Within r2SCAN on HSE06 geometries, a pair made of a C-on-Si antisite and H in an interstitial position in zinc blende SiC (3C polytype, charge 0, spin 1/2, about C3v symmetry, nucleus: C with 4 Si at 1.88 to 1.89 Å, 4.37 Å from the atom with the most spin, mean of 3 alike) is found to have a N↑ − N↓ in the atom's Voronoi cell of 0.014 electrons. Ta on Sn's site next to Zn on Sn's site in rutile SnO2 (P42/mnm) (charge 0, spin 1/2, about Cs symmetry, nucleus: Sn with 6 O at 2.00 to 2.17 Å, 2.17 Å from the atom with the most spin) was studied in DD-PBE0 on HSE06 geometries, where its N↑ − N↓ in the atom's Voronoi cell equals -0.006 electrons. Within PBEsol on HSE06 geometries, a pair made of a Ge-for-Si substitution and a P-for-Si substitution in beta-Si<sub>3</sub>N<sub>4</sub> (charge 0, spin 1/2, about C1 symmetry, nucleus: Si with 4 N at 1.66 to 1.74 Å, 2.99 Å from the atom with the most spin) (remark: this charge is never the stable one) is found to have a N↑ − N↓ in the atom's Voronoi cell of 0.028 electrons. Within DD-PBE0 on HSE06 geometries, a pair made of a Ti-for-Al substitution and an Y-for-Al substitution in wurtzite AlN (P6<sub>3</sub>mc, no. 186) (charge 0, spin 1/2, about Cs symmetry, nucleus: Y with 5 N at 2.16 to 2.90 Å, part of the defect, 3.14 Å from the atom with the most spin) is found to have a N↑ − N↓ in the atom's Voronoi cell of 0.024 electrons. Within DD-PBE0 on HSE06 geometries, a pair made of a Si-for-La substitution and H in an interstitial position in hexagonal La<sub>2</sub>O<sub>3</sub> (charge +1, spin 1/2, about C1 symmetry, nucleus: La with 7 O at 2.33 to 2.80 Å and 1 H at 2.79 Å, with the most spin) (remark: this charge is never the stable one; probably depends on the cell's size) is found to have a N↑ − N↓ in the atom's Voronoi cell of 0.146 electrons. Interstitial Co in zinc-blende SiGe (F-43m) (an ordered alloy, charge 0, spin 3/2, about Td symmetry, nucleus: Si with 4 Ge at 2.41 to 2.44 Å and 1 Co at 2.44 Å, 2.44 Å from the atom with the most spin, mean of 4 alike) was studied in PBEsol on HSE06 geometries (remark: not a gapped ground state in this method), where its N↑ − N↓ in the atom's Voronoi cell equals 0.052 electrons. Within hybrid DFT (HSE06), a pair made of an Ag-for-Zn substitution and a vacancy on the Zn sublattice in wurtzite ZnO (charge +1, spin 1, about C1 symmetry, nucleus: Ag with 4 O at 1.89 to 2.25 Å, part of the defect, 4.67 Å from the atom with the most spin) (remark: the ground state is unsure) is found to have a N↑ − N↓ in the atom's Voronoi cell of 0.006 electrons and a d-orbital spin population in the atom's PAW sphere of 0.010 electrons. A pair made of a F-for-O substitution and an Y-for-Hf substitution in zircon-type HfSiO<sub>4</sub> (charge -1, spin 1/2, about Cs symmetry, nucleus: Hf with 7 O at 2.10 to 2.23 Å and 1 F at 2.34 Å, 3.3 Å from the atom with the most spin) was studied in r2SCAN on HSE06 geometries (remark: this charge is never the stable one), where its N↑ − N↓ in the atom's Voronoi cell equals 0.018 electrons. A pair made of Pt at a substitutional site and Na in an interstitial position in Si-I (charge 0, spin 1/2, about C1 symmetry, nucleus: Si with 4 Si at 2.33 to 2.36 Å, 3.96 Å from the atom with the most spin) was studied in r2SCAN on HSE06 geometries (remark: the ground state is unsure), where its N↑ − N↓ in the atom's Voronoi cell equals 0.032 electrons. Within hybrid DFT (HSE06), a pair made of a Si-for-Ga substitution and a vacancy on the Ga sublattice in cubic GaAs (charge 0, spin 1, about C1 symmetry, nucleus: Ga with 4 As at 2.45 to 2.52 Å, 5.95 Å from the atom with the most spin) (remark: the ground state is unsure) is found to have a N↑ − N↓ in the atom's Voronoi cell of 0.024 electrons, an atomic s spin population ρ<sub>s</sub> (PAW sphere) of 0.005 electrons, a p-orbital spin population in the atom's PAW sphere of 0.015 electrons and a d-orbital spin population in the atom's PAW sphere of 0.002 electrons. Within hybrid DFT (HSE06), Ti on Y's site in cubic Y2O3 (Ia-3) (charge 0, spin 1/2, on the Y site with 6 O at a mean 2.28 Å, about S6 symmetry, nucleus: Y with 6 O at 2.25 to 2.32 Å, 3.46 Å from the atom with the most spin, mean of 6 alike) is found to have a N↑ − N↓ in the atom's Voronoi cell of 0.001 electrons and a d-orbital spin population in the atom's PAW sphere of 0.001 electrons. Within hybrid DFT (HSE06), a S-for-O substitution in ordered Hf<sub>0.5</sub>Zr<sub>0.5</sub>O<sub>2</sub> (Pc, no. 7) (polar orthorhombic phase, Hf and Zr in alternate (001) planes, charge +1, spin 1/2, on the O site with 2 Hf and 1 Zr at a mean 2.11 Å, about C1 symmetry, nucleus: Hf with 6 O at 2.03 to 2.25 Å and 1 S at 2.37 Å, 2.37 Å from the atom with the most spin) (remark: this charge is never the stable one) is found to have a N↑ − N↓ in the atom's Voronoi cell of -0.010 electrons, a p-orbital spin population in the atom's PAW sphere of -0.001 electrons and a d-orbital spin population in the atom's PAW sphere of -0.010 electrons. A pair made of a Li-for-Ga substitution and Li in an interstitial position in monoclinic Ga<sub>2</sub>O<sub>3</sub> (charge 0, spin 1/2, on the Ga site with 4 O at a mean 1.84 Å, about C1 symmetry, nucleus: Ga with 4 O at 1.82 to 1.87 Å, 3.26 Å from the atom with the most spin) was studied in hybrid DFT (HSE06) (remark: a lower, rearranged state exists), where its N↑ − N↓ in the atom's Voronoi cell equals -0.002 electrons, its atomic s spin population ρ<sub>s</sub> (PAW sphere) equals -0.001 electrons, its p-orbital spin population in the atom's PAW sphere equals -0.002 electrons and its d-orbital spin population in the atom's PAW sphere equals 0.001 electrons. A pair made of a Sc-for-Hf substitution and a vacancy on the O sublattice in monoclinic HfO<sub>2</sub> (charge 0, spin 1/2, on the O site with 3 Hf at a mean 2.08 Å, about C1 symmetry, nucleus: Hf with 6 O at 2.04 to 2.22 Å, 3.43 Å from the atom with the most spin) was studied in r2SCAN on HSE06 geometries, where its N↑ − N↓ in the atom's Voronoi cell equals 0.207 electrons. Within DD-PBE0 on HSE06 geometries, Hf on Si's site next to Mg on Si's site in α-quartz SiO2 (P3221) (charge -1, spin 1/2, about C1 symmetry, nucleus: Hf with 5 O at 1.92 to 2.39 Å, part of the defect, 2.01 Å from the atom with the most spin) (remark: HSE06, which gave the structure, may spread the hole too far) is found to have a N↑ − N↓ in the atom's Voronoi cell of -0.003 electrons. Ge on Al's site next to La on Al's site in alpha-Al2O3 (R-3c) (charge +2, spin 1/2, about C1 symmetry, nucleus: La with 11 O at 2.13 to 3.04 Å, part of the defect, 4.13 Å from the atom with the most spin) was studied in r2SCAN on HSE06 geometries, where its N↑ − N↓ in the atom's Voronoi cell equals 0.034 electrons. Within PBEsol on HSE06 geometries, an Ir-for-In substitution in bixbyite In<sub>2</sub>O<sub>3</sub> (charge +1, spin 1/2, on the In site with 6 O at a mean 2.18 Å, about Ci symmetry, nucleus: Ir with 6 O at 2.00 to 2.06 Å, part of the defect and with the most spin) is found to have a N↑ − N↓ in the atom's Voronoi cell of 0.617 electrons. Nb at a substitutional site in cubic diamond (C) (charge -1, spin 1, about Td symmetry, nucleus: C with 3 C at 1.49 Å and 1 Nb at 1.90 Å, 1.9 Å from the atom with the most spin, mean of 4 alike) was studied in r2SCAN on HSE06 geometries, where its N↑ − N↓ in the atom's Voronoi cell equals 0.050 electrons. Within PBEsol on HSE06 geometries, an Ir-for-Zr substitution in monoclinic ZrO<sub>2</sub> (P2<sub>1</sub>/c, no. 14) (charge +3, spin 2, about C1 symmetry, nucleus: Ir with 6 O at 1.86 to 2.00 Å, part of the defect and with the most spin) (remark: not a gapped ground state in this method) is found to have a N↑ − N↓ in the atom's Voronoi cell of 1.428 electrons. A Mn-for-Ga substitution in zinc blende GaP (F-43m, no. 216) (charge 0, spin 2, about C3v symmetry, nucleus: P with 4 Ga at 2.35 to 2.36 Å, 5.95 Å from the atom with the most spin, mean of 6 alike) was studied in PBEsol on HSE06 geometries, where its N↑ − N↓ in the atom's Voronoi cell equals 0.009 electrons. Within r2SCAN on HSE06 geometries, a pair made of a vacancy on the O sublattice and a vacancy on the Si sublattice in zircon (ZrSiO<sub>4</sub>) (charge -1, spin 1/2, about C1 symmetry, nucleus: Zr with 8 O at 1.92 to 2.38 Å, 4.51 Å from the atom with the most spin) (remark: this charge is never the stable one) is found to have a N↑ − N↓ in the atom's Voronoi cell of 0.003 electrons. Within PBEsol on HSE06 geometries, a Mn-for-In substitution in ZB InP (charge -1, spin 5/2, about Td symmetry, nucleus: P with 4 In at 2.55 to 2.57 Å, 6.43 Å from the atom with the most spin, mean of 12 alike) is found to have a N↑ − N↓ in the atom's Voronoi cell of 0.009 electrons. Within PBEsol on HSE06 geometries, an Os-for-Ti substitution in rutile (TiO<sub>2</sub>) (charge +3, spin 1/2, about D2h symmetry, nucleus: Os with 6 O at 1.84 to 1.88 Å, part of the defect and with the most spin) is found to have a N↑ − N↓ in the atom's Voronoi cell of 0.583 electrons.